DFT results

| crystal | space group | system | functional | remark | result |
|---|---|---|---|---|---|
| Ba2ZnS3 | Pnma | -0.8% biaxial strain in the (001) plane | PBEsol | - | mean electron mass 0.55 m_e |
| CH7P7O4 | #7 | at 3 GPa | rVV10 | doubtful | mean electron mass 1.99 m_e |
| CuHf | #221 | - | LDA (VWN) | - | density of states within about 0.2 eV of the Fermi level 1.404 states/eV per atom; mean Fermi velocity 2.749 10⁵ m/s |
| As2Cr2O5Sc2Sr3 | #139 | - | SevenNet-l3i5 (machine-learned potential) | - | volume 17.3 Å³/atom |